r2SCAN run on hexagonal YNi₃Si₂ (P6/mmm) finished: net magnetization = 0.13 μ_B/atom
r²SCAN+rVV10 run on NiTcO3 (R-3) (remark: the magnetic order is undecided) finished: net magnetization = 0.00 μ_B/atom
r2SCAN run on trigonal Mg₂Sc₃SbO₉ (P3c1) finished: net magnetization = 0.00 μ_B/atom
r²SCAN+U run on orthorhombic WReF₈ (Cmmm) finished: net magnetization = 0.00 μ_B/atom
r2SCAN run on orthorhombic YFe₃Co₂ (Cccm) finished: net magnetization = 1.76 μ_B/atom
r²SCAN+U run on tetragonal Mg₂CoF₆ (P4₂/mnm) (remark: the magnetic order is undecided) finished: net magnetization = 0.33 μ_B/atom
r2SCAN run on hexagonal SmRu₃B₂ (P6/mmm) (remark: 4f moments left out) finished: net magnetization = 0.00 μ_B/atom
PBEsol run on cubic Rh₂PdSn (Fm3̄m) finished: net magnetization = 0.00 μ_B/atom
PBE run on high-temperature hexagonal CsCuCl3 (P63/mmc) finished: net magnetization = 0.20 μ_B/atom
r²SCAN+rVV10 run on tetragonal Fr₃SnBr₅ (P4/mmm) finished: net magnetization = 0.00 μ_B/atom
r²SCAN+rVV10 run on hexagonal Ba₃PtI₄ (P6₃/m) finished: net magnetization = 0.00 μ_B/atom
r2SCAN run on orthorhombic CsBiHf₂O₆ (Pmm2) finished: net magnetization = 0.00 μ_B/atom